{"formula": "Fe2Ni3", "sg": "P-3m1", "case": "-4.5% biaxial strain in the (0001) plane", "xc": "EAM (force field)", "average volume per atom [Å³/atom]": 10.1}
{"formula": "AlP", "sg": "P-6m2", "xc": "LDA (VWN)", "calculated E_gap [eV]": 0.00, "experimental value": "AlP (zincblende, F-43m): band gap = 2.45 eV (298 K, indirect)"}
{"formula": "L10 TiGa", "case": "-1.2% biaxial strain in the (001) plane", "xc": "r2SCAN", "average volume per atom [Å³/atom]": 15.3}
{"formula": "SrTiO3", "sg": "P4mm", "xc": "LDA", "formation energy from the elements [eV per atom]": -3.54, "experimental value": "SrTiO3 (Pm-3m): formation enthalpy = -1672.4 kJ/mol (298 K)"}
{"formula": "Mg3Zn2O5", "sg": "R-3m", "case": "-1% uniaxial strain along [1-100]", "xc": "rigid-ion Morse (force field)", "average volume per atom [Å³/atom]": 9.3}
{"formula": "Cs4SnS4", "sg": "P-43m", "case": "+1.5% uniaxial strain along [110]", "xc": "HSE06@PBE", "calculated direct band gap [eV]": 3.183}
{"formula": "Li3NiIrO5", "sg": "P-1", "xc": "r2SCAN", "highest spin moment of any atom [Bohr magnetons]": 1.550}
{"formula": "cubic KCaF3", "xc": "PBE", "electron effective mass [m_e]": 0.57}